Calculated properties

Task: estimate the scalar-relativistic ωB97M-V result for an isolated neutral B–Br atom pair (lowest-lying state found, measured from the free-atom dissociation limit) (remark: not checked against measurements).
Answer: V(r = 1.5 Å) -2.086 eV and V(r = 1.6 Å) -3.441 eV

Q: What does scalar-relativistic PBE0 give for an isolated neutral P–Pb atom pair (lowest-lying state found, measured from the free-atom dissociation limit) (remark: not checked against measurements; lacks spin-orbit coupling, which matters here)?
A: The V(r = 1 Å) is 146.2 eV, the V(r = 1.1 Å) is 94.63 eV, the V(r = 1.2 Å) is 62.08 eV, the V(r = 1.3 Å) is 40.74 eV, the V(r = 1.4 Å) is 26.35 eV and the V(r = 1.5 Å) is 16.49 eV.

Q: What does scalar-relativistic r²SCAN give for an isolated neutral O–In atom pair (lowest-lying state found, measured from the free-atom dissociation limit) (remark: not checked against measurements)?
A: The V(r = 1.8 Å) is -3.641 eV.

Task: estimate the scalar-relativistic r²SCAN result for an isolated pair of neutral Y and Tl atoms (lowest electronic state found, relative to the separate atoms) (remark: not checked against measurements).
Answer: V(r = 0.35 Å) 10663.3 eV, V(r = 0.4 Å) 7352.6 eV, V(r = 0.45 Å) 5154.4 eV, V(r = 0.5 Å) 3676.3 eV, V(r = 0.6 Å) 2013.4 eV and V(r = 0.7 Å) 1184.0 eV

Q: What does scalar-relativistic MP2 give for an isolated neutral Ti–Sr atom pair (lowest-lying state found, measured from the free-atom dissociation limit) (remark: not checked against measurements)?
A: The V(r = 1.5 Å) is 16.83 eV, the V(r = 1.6 Å) is 11.49 eV, the V(r = 1.8 Å) is 5.313 eV, the V(r = 2 Å) is 2.562 eV and the V(r = 2.6 Å) is 0.917 eV.

Q: What does scalar-relativistic MP2 give for an isolated pair of neutral Pt and Au atoms (lowest electronic state found, relative to the separate atoms) (remark: not checked against measurements; lacks spin-orbit coupling, which matters here)?
A: The V(r = 2 Å) is 0.273 eV, the V(r = 2.2 Å) is -1.958 eV and the V(r = 2.4 Å) is -2.527 eV.

Q: What does scalar-relativistic Hartree-Fock give for an isolated pair of neutral C and K atoms (lowest electronic state found, relative to the separate atoms) (remark: not checked against measurements)?
A: The V(r = 1.4 Å) is 7.667 eV, the V(r = 1.5 Å) is 5.936 eV, the V(r = 1.6 Å) is 4.584 eV, the V(r = 1.8 Å) is 1.886 eV, the V(r = 2 Å) is 0.010 eV and the V(r = 2.2 Å) is -0.961 eV.

Q: What does scalar-relativistic ωB97M-V give for an isolated neutral Rh–Ba atom pair (lowest-lying state found, measured from the free-atom dissociation limit) (remark: not checked against measurements)?
A: The V(r = 0.35 Å) is 9191.9 eV, the V(r = 0.4 Å) is 6373.1 eV, the V(r = 0.45 Å) is 4605.3 eV, the V(r = 0.5 Å) is 3407.6 eV, the V(r = 0.6 Å) is 1919.8 eV and the V(r = 0.7 Å) is 1110.4 eV.

Q: What does scalar-relativistic Hartree-Fock give for an isolated neutral Ba–Pb atom pair (lowest-lying state found, measured from the free-atom dissociation limit) (remark: not checked against measurements)?
A: The V(r = 0.4 Å) is 9543.3 eV, the V(r = 0.45 Å) is 6726.2 eV, the V(r = 0.5 Å) is 4901.9 eV, the V(r = 0.6 Å) is 2737.1 eV, the V(r = 0.7 Å) is 1603.6 eV and the V(r = 0.8 Å) is 989.6 eV.

Q: What does scalar-relativistic Hartree-Fock give for an isolated pair of neutral Lu and Hf atoms (lowest electronic state found, relative to the separate atoms) (remark: not checked against measurements)?
A: The V(r = 0.4 Å) is 9718.3 eV, the V(r = 0.45 Å) is 6726.8 eV, the V(r = 0.5 Å) is 4772.3 eV, the V(r = 0.6 Å) is 2443.3 eV, the V(r = 0.7 Å) is 1307.5 eV and the V(r = 0.8 Å) is 738.2 eV.

Q: What does scalar-relativistic CCSD(T) give for an isolated neutral Al–Cu atom pair (lowest-lying state found, measured from the free-atom dissociation limit) (remark: not checked against measurements)?
A: The V(r = 1.8 Å) is -0.513 eV and the V(r = 2 Å) is -1.784 eV.

Task: estimate the scalar-relativistic ωB97M-V result for an isolated neutral Ar–Co atom pair (lowest-lying state found, measured from the free-atom dissociation limit) (remark: not checked against measurements).
Answer: V(r = 1.1 Å) 43.40 eV, V(r = 1.2 Å) 28.88 eV, V(r = 1.3 Å) 18.93 eV, V(r = 1.4 Å) 12.36 eV, V(r = 1.5 Å) 8.107 eV and V(r = 1.6 Å) 5.407 eV

Q: What does scalar-relativistic MP2 give for an isolated neutral Sc–Tc atom pair (lowest-lying state found, measured from the free-atom dissociation limit) (remark: not checked against measurements; less sure, as one determinant describes the pair poorly; far from CCSD(T), as second order isn't enough)?
A: The V(r = 1.8 Å) is -2.872 eV.

Task: estimate the scalar-relativistic ωB97M-V result for an isolated neutral K–Pt atom pair (lowest-lying state found, measured from the free-atom dissociation limit) (remark: not checked against measurements).
Answer: V(r = 0.3 Å) 8506.1 eV, V(r = 0.35 Å) 5712.4 eV, V(r = 0.4 Å) 3944.6 eV, V(r = 0.45 Å) 2783.7 eV, V(r = 0.5 Å) 2013.3 eV and V(r = 0.6 Å) 1125.3 eV

Q: What does scalar-relativistic CCSD(T) give for an isolated pair of neutral Ag and Cd atoms (lowest electronic state found, relative to the separate atoms) (remark: not checked against measurements)?
A: The V(r = 0.9 Å) is 394.6 eV, the V(r = 1 Å) is 255.4 eV, the V(r = 1.1 Å) is 167.2 eV, the V(r = 1.2 Å) is 111.4 eV, the V(r = 1.4 Å) is 47.99 eV and the V(r = 1.5 Å) is 30.92 eV.

Q: What does scalar-relativistic LDA give for an isolated pair of neutral Ti and Cr atoms (lowest electronic state found, relative to the separate atoms) (remark: not checked against measurements)?
A: The V(r = 1.1 Å) is 25.67 eV, the V(r = 1.2 Å) is 12.03 eV, the V(r = 1.3 Å) is 4.072 eV, the V(r = 1.4 Å) is -0.322 eV, the V(r = 1.5 Å) is -2.617 eV and the V(r = 1.6 Å) is -3.460 eV.